Computed values

At the scalar-relativistic CCSD(T) level, a free pair of neutral argon and xenon atoms (lowest-energy state found, with respect to the isolated atoms) (remark: the same calculation in r2SCAN missed its lab check on noble gases' repulsion below 80 eV) shows an interaction energy (1.5 Å apart) of 36.42 eV, an interaction energy (1.6 Å apart) of 27.53 eV, an interaction energy (1.8 Å apart) of 15.97 eV, an interaction energy (2 Å apart) of 9.107 eV, an interaction energy (2.2 Å apart) of 5.070 eV and an interaction energy (2.4 Å apart) of 2.750 eV.